DFT results

compound & functional & remark & result \\
\hline
the gas-phase dissociation SrH2 → SrH + H & r2SCAN-D4//ωB97X-D3(BJ) & not checked against measurements & bond cleavage energy at 0 K 2.35 eV \\
dissociation of adsorbed CH₃C(CH)CH₂ into adsorbed CH₂C(CH)CH₂ and H on the Al/Rh-terminated RhAl(110) surface & rev-vdW-DF2 & - & C-H bond length in the transition state (breaking bond) 1.84 angstrom; magnitude of the imaginary vibrational wavenumber at the saddle point, slab kept rigid 349 cm⁻¹; net adsorbate charge at the transition state from Bader analysis -1.05 e; ZPE(TS) − ZPE(reactant state) -0.19 eV \\